Simulation summary

Within optB88-vdW, Sr2Cu2CdGe3 (Amm2) is found to have a near-Fermi-level density of states (DOS, window half-width ≈ 0.2 eV) of 0.507 states/eV per atom.
C6H18SSi2 (C2/c, #15) (under 8 GPa) was studied in HSE06+D3, where its longest center-to-vertex distance in the H coordination polyhedron equals 1.086 Å and its ΔV/V0 equals -28.40 %.
1T-SiTe2 (P-3m1) (-2.4% uniaxial strain along [1-100]) was studied in r2SCAN+D3(BJ), where its volume per atom equals 27.6 Å³ per atom.
C1 In2 Pb1 (P63/mmc, #194) was studied in hybrid DFT (HSE06), where its volume per atom equals 20.8 Å³ per atom.
Within SevenNet-l3i5 (machine-learned potential), Mn1 Ti1 W2 (P4/nmm, #129) (remark: without LO-TO splitting) is found to have a highest-frequency Γ mode without LO–TO splitting of 244 cm⁻¹.
Co1 Nb2 Ni3 (R-3m, #166) was studied in DFT (PBEsol), where its theoretical band gap equals 0.00 eV.
Within DFT (r2SCAN), F2 O1 Sb2 Sr2 Ti2 (I4/mmm, #139) (+1% biaxial strain parallel to (001)) is found to have a strain along the (001) plane normal of -1.056 %.
As1 O2 (Pmna, #53) (under 3 GPa) was studied in r2SCAN+D3(BJ), where its theoretical band gap equals 0.00 eV.
C12H14N2O2S4 (P21/c) was studied in SCAN (remark: doubtful: it includes the strain energy of another functional's geometry), where its formation energy per atom equals -0.21 eV/atom.
Within MACE-MPA-0 (machine-learned potential), Ni1 Os2 Pd1 Sn4 Ta4 (I-4, #82) is found to have a volume per atom of 19.3 Å³ per atom.
Within SOGGA11, Nb5Te4 (I4/m) (+1% biaxial strain in the (001) plane) is found to have a near-Fermi-level density of states (DOS, window half-width ≈ 0.2 eV) of 0.610 states/eV per atom.
Within LDA+SOC, Na2 O4 U1 (Pbam, #55) (+3% shear, axes [100] and [010]) is found to have a theoretical band gap of 1.58 eV.